Relaxed structures from a DFT study of the reaction H2 → H* + H* (dissociative adsorption) on bare InAs(110)

They can include metastable forms and reference structures, such as a clean host or a free molecule. Learned potentials proposed many of the starting structures, and made any amorphous part.

A slab (As30H2In30), relaxed in r2SCAN+rVV10 with the first 24 atoms held:
62
Lattice="12.9027 0 0 0 12.1648 0 0 0 27.5" pbc="T T F"
As 2.15 1.718 6.001
As 6.451 1.719 6
As 10.752 1.718 6.001
As 2.151 7.801 6
As 6.451 7.801 6
As 10.752 7.801 6
In 0 0.429 6.723
In 4.301 0.43 6.723
In 8.601 0.43 6.723
In 0 6.512 6.723
In 4.301 6.512 6.723
In 8.602 6.512 6.723
In 2.15 3.001 8.326
In 6.451 3 8.326
In 10.753 3.001 8.326
In 2.151 9.083 8.326
In 6.451 9.083 8.326
In 10.752 9.083 8.326
As 0 4.536 8.421
As 4.301 4.535 8.42
As 8.602 4.535 8.42
As 0 10.617 8.421
As 4.301 10.618 8.421
As 8.602 10.618 8.421
As 2.153 1.546 10.56
As 6.454 1.547 10.561
As 10.755 1.545 10.56
In 0.001 6.078 10.565
In 4.304 6.078 10.564
In 8.602 6.079 10.562
As 2.152 7.628 10.561
As 6.452 7.632 10.565
As 10.753 7.63 10.56
In 0.003 12.16 10.565
In 4.304 12.161 10.565
In 8.602 12.161 10.564
As 0.003 4.533 12.708
As 4.304 4.536 12.707
As 8.604 4.531 12.703
As 0.005 10.615 12.707
As 4.306 10.616 12.708
As 8.604 10.616 12.708
In 2.154 3 12.796
In 6.452 3 12.796
In 10.756 2.999 12.794
In 2.156 9.083 12.795
In 6.454 9.082 12.802
In 10.755 9.083 12.794
In 0.002 0.432 14.398
In 4.303 0.431 14.4
In 8.604 0.433 14.399
In 0.002 6.516 14.398
In 4.305 6.513 14.402
In 8.605 6.512 14.395
As 2.153 1.719 15.124
As 6.454 1.719 15.124
As 10.754 1.719 15.122
As 2.153 7.801 15.122
As 6.457 7.8 15.127
As 10.753 7.801 15.121
H 7.167 5.95 20.764
H 6.572 6.362 20.924

A slab (As30H2In30), relaxed in r2SCAN+rVV10 with the first 24 atoms held:
62
Lattice="12.9027 0 0 0 12.1648 0 0 0 27.5" pbc="T T F"
As 2.15 1.718 6.001
As 6.451 1.719 6
As 10.752 1.718 6.001
As 2.151 7.801 6
As 6.451 7.801 6
As 10.752 7.801 6
In 0 0.429 6.723
In 4.301 0.43 6.723
In 8.601 0.43 6.723
In 0 6.512 6.723
In 4.301 6.512 6.723
In 8.602 6.512 6.723
In 2.15 3.001 8.326
In 6.451 3 8.326
In 10.753 3.001 8.326
In 2.151 9.083 8.326
In 6.451 9.083 8.326
In 10.752 9.083 8.326
As 0 4.536 8.421
As 4.301 4.535 8.42
As 8.602 4.535 8.42
As 0 10.617 8.421
As 4.301 10.618 8.421
As 8.602 10.618 8.421
As 2.151 1.549 10.563
As 6.452 1.548 10.563
As 10.753 1.548 10.563
In 0 6.08 10.564
In 4.301 6.079 10.563
In 8.603 6.079 10.563
As 2.151 7.63 10.562
As 6.452 7.63 10.562
As 10.752 7.631 10.562
In 0.001 12.162 10.564
In 4.301 12.162 10.563
In 8.602 12.162 10.564
As 0.001 4.536 12.707
As 4.302 4.533 12.705
As 8.602 4.536 12.707
As 0.001 10.618 12.708
As 4.302 10.617 12.703
As 8.602 10.618 12.708
In 2.15 3.001 12.8
In 6.453 3.001 12.799
In 10.753 3.004 12.797
In 2.152 9.084 12.797
In 6.452 9.084 12.796
In 10.753 9.085 12.796
In 0.001 0.432 14.403
In 4.302 0.419 14.409
In 8.602 0.432 14.402
In -0.001 6.516 14.4
In 4.301 6.511 14.398
In 8.604 6.516 14.4
As 2.152 1.719 15.123
As 6.452 1.719 15.122
As 10.753 1.721 15.123
As 2.153 7.801 15.123
As 6.45 7.801 15.123
As 10.753 7.805 15.124
H 4.298 10.476 16.53
H 4.274 11.131 16.89

A slab (As30H2In30), relaxed in r2SCAN+rVV10 with the first 24 atoms held:
62
Lattice="12.9027 0 0 0 12.1648 0 0 0 27.5" pbc="T T F"
As 2.15 1.718 6.001
As 6.451 1.719 6
As 10.752 1.718 6.001
As 2.151 7.801 6
As 6.451 7.801 6
As 10.752 7.801 6
In 0 0.429 6.723
In 4.301 0.43 6.723
In 8.601 0.43 6.723
In 0 6.512 6.723
In 4.301 6.512 6.723
In 8.602 6.512 6.723
In 2.15 3.001 8.326
In 6.451 3 8.326
In 10.753 3.001 8.326
In 2.151 9.083 8.326
In 6.451 9.083 8.326
In 10.752 9.083 8.326
As 0 4.536 8.421
As 4.301 4.535 8.42
As 8.602 4.535 8.42
As 0 10.617 8.421
As 4.301 10.618 8.421
As 8.602 10.618 8.421
As 2.15 1.548 10.563
As 6.45 1.546 10.562
As 10.753 1.548 10.562
In 0 6.081 10.563
In 4.3 6.081 10.561
In 8.601 6.08 10.563
As 2.15 7.632 10.564
As 6.451 7.632 10.563
As 10.751 7.63 10.562
In 0.001 12.161 10.564
In 4.299 12.16 10.565
In 8.602 12.162 10.563
As -0.001 4.536 12.706
As 4.3 4.536 12.698
As 8.601 4.535 12.707
As 0 10.616 12.707
As 4.3 10.617 12.71
As 8.6 10.619 12.707
In 2.151 3.003 12.798
In 6.449 3.003 12.794
In 10.752 3.003 12.796
In 2.151 9.081 12.803
In 6.451 9.083 12.801
In 10.751 9.086 12.796
In 4.298 0.433 14.402
In 8.603 0.434 14.399
In 12.9 0.432 14.398
In 4.301 6.499 14.411
In 8.602 6.515 14.401
In 12.901 6.514 14.401
As 2.147 1.72 15.125
As 6.45 1.721 15.121
As 10.752 1.722 15.123
As 2.151 7.797 15.126
As 6.451 7.799 15.124
As 10.752 7.804 15.122
H 4.659 4.434 16.471
H 4.011 4.706 16.723

A slab (As30H2In30), relaxed in r2SCAN+rVV10 with the first 24 atoms held:
62
Lattice="12.9027 0 0 0 12.1648 0 0 0 27.5" pbc="T T F"
As 2.15 1.718 6.001
As 6.451 1.719 6
As 10.752 1.718 6.001
As 2.15 7.801 6
As 6.451 7.801 6
As 10.752 7.801 6
In 0 0.429 6.724
In 4.301 0.43 6.723
In 8.601 0.43 6.723
In 0 6.512 6.722
In 4.301 6.512 6.723
In 8.602 6.512 6.723
In 2.15 3.001 8.326
In 6.451 3 8.326
In 10.753 3.001 8.326
In 2.151 9.083 8.326
In 6.451 9.083 8.326
In 10.752 9.083 8.326
As 0 4.536 8.421
As 4.301 4.535 8.42
As 8.602 4.535 8.42
As 0 10.617 8.421
As 4.301 10.618 8.421
As 8.602 10.618 8.421
As 2.15 1.548 10.562
As 6.451 1.548 10.563
As 10.752 1.548 10.563
In 0 6.08 10.565
In 4.301 6.079 10.563
In 8.602 6.08 10.563
As 2.151 7.63 10.563
As 6.451 7.63 10.562
As 10.752 7.63 10.563
In 0 12.162 10.564
In 4.301 12.163 10.563
In 8.602 12.161 10.564
As 0 4.536 12.708
As 4.301 4.535 12.707
As 8.602 4.535 12.703
As 0 10.618 12.707
As 4.302 10.618 12.706
As 8.602 10.614 12.705
In 2.15 3.003 12.796
In 6.452 3.003 12.797
In 10.752 3.002 12.796
In 2.151 9.085 12.796
In 6.45 9.082 12.8
In 10.753 9.082 12.8
In 0.002 0.433 14.399
In 4.3 0.433 14.399
In 8.603 0.428 14.397
In -0.001 6.515 14.402
In 4.301 6.514 14.402
In 8.602 6.503 14.411
As 2.151 1.722 15.123
As 6.453 1.717 15.122
As 10.752 1.718 15.122
As 2.151 7.803 15.123
As 6.451 7.801 15.123
As 10.752 7.801 15.124
H 8.561 4.359 16.456
H 8.616 4.963 16.892

A slab (As30H2In30), relaxed in r2SCAN+rVV10 with the first 24 atoms held:
62
Lattice="12.9027 0 0 0 12.1648 0 0 0 27.5" pbc="T T F"
As 2.15 1.718 6.001
As 6.451 1.719 6
As 10.752 1.718 6.001
As 2.15 7.801 6
As 6.451 7.801 6
As 10.752 7.801 6
In 0 0.429 6.724
In 4.301 0.43 6.723
In 8.601 0.43 6.723
In 0 6.512 6.722
In 4.301 6.512 6.723
In 8.602 6.512 6.723
In 2.15 3.001 8.326
In 6.451 3 8.326
In 10.753 3.001 8.326
In 2.151 9.083 8.326
In 6.451 9.083 8.326
In 10.752 9.083 8.326
As 0 4.536 8.421
As 4.301 4.535 8.42
As 8.602 4.535 8.42
As 0 10.617 8.421
As 4.301 10.618 8.421
As 8.602 10.618 8.421
As 6.448 1.519 10.526
As 2.147 1.542 10.551
As 10.76 1.546 10.564
In 0.007 6.056 10.575
In 4.298 6.086 10.563
In 8.601 6.086 10.564
As 2.142 7.628 10.556
As 6.45 7.641 10.573
As 10.766 7.619 10.552
In 0.004 12.148 10.577
In 4.281 12.148 10.586
In 8.616 12.16 10.56
In 6.429 3.062 12.664
As 0.041 4.508 12.714
As 8.609 4.537 12.714
As 4.272 4.551 12.721
As 0.015 10.627 12.735
As 8.602 10.571 12.673
As 4.283 10.684 12.748
In 2.184 2.92 12.821
In 10.771 3.015 12.783
In 2.185 9.093 12.778
In 6.383 9.099 12.812
In 10.78 9.072 12.776
In 8.79 0.344 14.369
In 0.031 0.443 14.44
In 0.005 6.509 14.381
In 4.29 6.534 14.419
In 8.594 6.54 14.383
As 6.382 1.35 14.694
In 4.044 12.086 14.987
As 10.783 1.756 15.146
As 2.136 7.82 15.116
As 6.45 7.815 15.134
As 10.758 7.801 15.107
As 2.152 1.736 15.162
H 6.588 2.3 15.854
H 4.287 11.076 16.372
